When the reaction Si-O + HCl → Si-Cl + H-O of one molecule with one Si-O bond in amorphous-phase HfSiO4 (at one 1.62 Å bond picked as typical, with the attacked Si bonded to 4 O, and the leaving O to 2 Si at an angle of 138° to the bond) is calculated with r²SCAN+rVV10 (remark: barely checked against measurements; a learned potential made the glass; other bonds change too; probably about 0.2 eV too low, to judge by coupled cluster on molecules; the search is unsure in glasses with a metal; includes the molecule's move from another atom, where it may react more easily; the attacked bond doesn't fully break), the activation barrier (from the molecule's lowest state beside the bond) is 0.90 eV. When a surface Si atom (bonded to 3 N, and to C of the adsorbate; 0.1 Å below the adsorbate-free surface's top heavy atom) beside the adsorbed product of the step AlMe2(OiPr) → AlMe(OiPr)* + Me* on bare β-Si3N4 (0001) surface (coverage 0.67 per nm²) is calculated with PBEsol ΔSCF on r²SCAN+rVV10 geometries (remark: its lab check passed, but had no case like this; the surface is metastable, as it has a lower form; the product may have lower forms), the core-level Si 2p3/2 binding energy (from the vacuum level of the adsorbate-free surface, calibrated to one measured line) is 106.56 eV and the core-level Si 2p3/2 binding-energy shift (relative to the substrate's own line) is -0.16 eV. We ran LDA on an antiparallel bilayer of GaSe-type AlS in AbbA CbbC stacking (sites lettered from the bottom, anions in capitals) (remark: not checked against measurements) and found that its valence band maximum relative to the vacuum above is -6.181 eV and its conduction band minimum relative to the vacuum above is -4.422 eV. When Os migration by the vacancy mechanism in Ti5Si3 (P63/mcm) (on Ti's site, paired with a vacancy of Ti, rich limits set by the pure elements or spontaneous vacancies, ignoring other compounds) is calculated with RPBE on r²SCAN geometries (remark: the same calculation in r2SCAN missed its lab check; diffusion in real samples may be far faster), the activation energy of diffusion with equilibrium vacancies (Ti-rich) is 5.52 eV and the activation energy of diffusion with equilibrium vacancies (Si-rich) is 4.32 eV. We ran PBEsol on r²SCAN geometries on an Au dopant on a Nb site in niobium nitride (No. 187) (remark: not checked against measurements) and found that its solution energy (against bulk Au and bulk Nb) is 5.38 eV. When a C atom (bonded to 3 H and N; C-N 1.42 Å) of intact adsorbed Ta(NMe2)5 on hydroxyl-covered monoclinic ZrO2(-111) with a bridging OH density of 4.5 × 10¹⁴ cm⁻² (coverage 0.75 per nm²) is calculated with r²SCAN ΔSCF on r²SCAN+rVV10 geometries (remark: not checked against measurements; at best metastable, as a reacted form is lower; a bond of the surface opens), the core-level C 1s binding-energy shift (relative to C bonded to 3 H and N in gaseous Ta(NMe2)5) is -0.88 eV, the initial-state part of the C 1s shift (relative to C bonded to 3 H and N in gaseous Ta(NMe2)5) is 0.42 eV and the final-state (screening) part of the C 1s shift (relative to C bonded to 3 H and N in gaseous Ta(NMe2)5) is -1.30 eV. We ran rev-vdW-DF2 on the reaction Si3H8* → SiH3SiH2* + SiH3* on Co/Si-terminated CoSi(100) precovered with 2.6 acac per nm² (1.56 nm² cell, acac: acetylacetonate) (remark: this method missed its lab check on clean surfaces' barriers) and found that its reverse activation barrier from the separately adsorbed products is 0.77 eV and its energy of the transition state relative to the gas-phase reactant is -0.48 eV. When an O atom (bonded to 1 In, 2 Ga and 1 Zn; 3.78 Å from the defect) at an O vacancy (charge +2; the missing O was bonded to 2 In, 1 Ga and 1 Zn; nearest metals Ga at 2.1 Å, Zn at 2.4 Å, In at 2.4 Å, In at 2.7 Å and Ga at 3.0 Å) in amorphous indium gallium zinc oxide with an atomic ratio of In:Ga:Zn = 2:1:2 is calculated with r²SCAN (remark: not checked against measurements; a learned potential made the glass; includes a lasting rearrangement of the glass; without the cell's charged background, about 0.2 eV higher per unit of positive charge; with the core hole its sign may differ), the initial-state O 1s binding-energy shift (relative to its element's mean in the defect-free film) is 0.47 eV and the initial-state O 1s binding-energy shift (relative to the same atom without the defect) is 0.28 eV.